Compound	Symmetry	System	Method	Remark	Result
Ta3ZrW2	No. 123	ε_[001] = +1%, uniaxial	DFT (PBEsol)	-	lowest zone-center optical phonon frequency (negative if imaginary) 63.93 cm⁻¹
Nb2Mn3Si	R-3m	-	DFT (r2SCAN)	-	lowest zone-center optical phonon frequency (negative if imaginary) 151.2 cm⁻¹
KAgF6	R-3m	at 1.5 GPa	DFT (r2SCAN)	doubtful: two programs disagree under PBEsol	lowest zone-center optical phonon frequency (negative if imaginary) -61.62 cm⁻¹
beta-V2O5	-	(001) biaxial strain, ε = -2.4%	PET-OMAD-S+D3(BJ) (machine-learned potential)	-	lowest zone-center optical phonon frequency (negative if imaginary) 107.6 cm⁻¹
Hg7S4Se3	R3m	-	PET-OMat-S (machine-learned potential)	-	lowest zone-center optical phonon frequency (negative if imaginary) 15.07 cm⁻¹
Al3NPAs	No. 156	-	PET-OMAD-S (machine-learned potential)	-	lowest zone-center optical phonon frequency (negative if imaginary) 77.75 cm⁻¹
IrCu3Ag2	No. 164	-	hybrid DFT (HSE06)	-	lowest zone-center optical phonon frequency (negative if imaginary) 38.83 cm⁻¹
Ti3Pd5	P4/mmm	+1.6% biaxial strain in the (110) plane, other dimensions held	DFT (r2SCAN)	-	lowest zone-center optical phonon frequency (negative if imaginary) 59.04 cm⁻¹
In4AlGaAs4Sb2	P1	-	MACE-MPA-0 (machine-learned potential)	-	lowest zone-center optical phonon frequency (negative if imaginary) 41.27 cm⁻¹
Ca2Au2SeTeF2	No. 99	with the lattice vectors of Ca2Ag2SeTeF2	DFT (r2SCAN)	-	lowest zone-center optical phonon frequency (negative if imaginary) -67.82 cm⁻¹
Zr2VAl3	R-3m	-1.2% uniaxial strain along [0001]	hybrid DFT (HSE06)	doubtful	lowest zone-center optical phonon frequency (negative if imaginary) 136.9 cm⁻¹
Al2NP	No. 160	(0001) biaxial strain, ε = -1.5%	DFT (r2SCAN)	-	lowest zone-center optical phonon frequency (negative if imaginary) 159.3 cm⁻¹
B2Ga2Al3Sb7	No. 160	-	DFT (r2SCAN)	-	lowest zone-center optical phonon frequency (negative if imaginary) 30.57 cm⁻¹
BaCd2	No. 227	-	DFT (PBEsol)	-	lowest zone-center optical phonon frequency (negative if imaginary) 66.87 cm⁻¹; electron-phonon coupling strength λ 1.324; mean free path of electrons at 300 K 1.784 nm
MgY3N	Pmmm	-	HSE12s	-	lowest zone-center optical phonon frequency (negative if imaginary) 94.83 cm⁻¹
WNbC2	No. 25	-	HISS	-	lowest zone-center optical phonon frequency (negative if imaginary) 174.7 cm⁻¹
SrAgSCl	No. 129	ε_[001] = +1.2%, uniaxial	DFT (PBEsol)	-	lowest zone-center optical phonon frequency (negative if imaginary) 44.70 cm⁻¹
Ta3Nb4	I4/mmm	+1.5% biaxial strain in the (110) plane, other dimensions held	DFT (r2SCAN)	-	lowest zone-center optical phonon frequency (negative if imaginary) 32.70 cm⁻¹
Rh2CdGa3	No. 69	-	PET-MAD-S 1.6 (machine-learned potential)	-	lowest zone-center optical phonon frequency (negative if imaginary) -44.21 cm⁻¹
Mg2Zn3SSe4	No. 160	-	DFT (r2SCAN)	-	lowest zone-center optical phonon frequency (negative if imaginary) 32.71 cm⁻¹; average lattice thermal conductivity at 300 K 11.65 W/(m K); κ_lat ⊥ c at 300 K 13.57 W/(m K); isotropic average of the lattice thermal conductivity tensor at 300 K in the absence of isotopic disorder 12.27 W/(m K)
Hf2Pd3Ag	No. 99	ε_[001] = +1%, uniaxial	DFT (PBEsol)	-	lowest zone-center optical phonon frequency (negative if imaginary) 79.13 cm⁻¹
SnGe3Se2Te2	No. 8	-	DFT (PBEsol)	-	lowest zone-center optical phonon frequency (negative if imaginary) 52.34 cm⁻¹
ordered Hg0.5Mg0.5Se	No. 26	-	DFT (r2SCAN)	-	lowest zone-center optical phonon frequency (negative if imaginary) 20.92 cm⁻¹
AlB2	P6/mmm	+1% uniaxial strain along [0001], other dimensions held	DFT (r2SCAN)	-	lowest zone-center optical phonon frequency (negative if imaginary) 291.4 cm⁻¹